First-principles data

Within r2SCAN with HSE06's shift, amorphous 68.4SiO2–23La2O3–8.6Al2O3 (mol%) (remark: a learned potential made the glass) is found to have a refractive index at 633 nm of 1.738. amorphous Zn64Ge30Sn6 oxide was studied in r2SCAN with HSE06's shift (remark: a learned potential made the glass), where its refractive index at 633 nm equals 1.934. amorphous C65B26N9 at 3.010 g/cm³ was studied in r2SCAN with HSE06's shift (remark: a learned potential made the glass; this method failed a lab check: refractive index), where its refractive index at 633 nm equals 2.969. amorphous H50N18Si17C15 at 1.943 g/cm³ was studied in r2SCAN with HSE06's shift (remark: a learned potential made the glass; this method failed a lab check: refractive index), where its refractive index at 633 nm equals 1.863. amorphous N51Si37H12 at 2.571 g/cm³ was studied in r2SCAN with HSE06's shift (remark: a learned potential made the glass; this method failed a lab check: refractive index), where its refractive index at 633 nm equals 1.991. Within r2SCAN with HSE06's shift, amorphous 76ZnO-24HfO2 (mol%) (remark: a learned potential made the glass) is found to have a refractive index at 633 nm of 2.005. amorphous Si0.62La0.17B0.16Y0.05O0.905N0.603 was studied in r2SCAN with HSE06's shift (remark: a learned potential made the glass), where its refractive index at 633 nm equals 1.834. amorphous Si60La40 oxynitride with 25% N was studied in r2SCAN with HSE06's shift (remark: a learned potential made the glass), where its refractive index at 633 nm equals 1.884. amorphous 34.1Ga2O3-24.6In2O3-41.3ZnO (mol%) was studied in r2SCAN with HSE06's shift (remark: a learned potential made the glass), where its refractive index at 633 nm equals 2.001. amorphous 95SiO2-5TiO2 (mol%) was studied in r2SCAN with HSE06's shift (remark: a learned potential made the glass), where its refractive index at 633 nm equals 1.487. amorphous Ga2O3 was studied in r2SCAN with HSE06's shift (remark: a learned potential made the glass), where its refractive index at 633 nm equals 1.896. amorphous C65B18N17 (3.217 g/cm3) was studied in r2SCAN with HSE06's shift (remark: a learned potential made the glass; this method failed a lab check: refractive index), where its refractive index at 633 nm equals 2.813. amorphous C72B28 (2.901 g/cm3) was studied in r2SCAN with HSE06's shift (remark: a learned potential made the glass; this method failed a lab check: refractive index), where its refractive index at 633 nm equals 2.989. Within r2SCAN with HSE06's shift, amorphous B57C24N13H6 at 2.337 g/cm³ (remark: a learned potential made the glass; this method failed a lab check: refractive index) is found to have a refractive index at 633 nm of 2.826.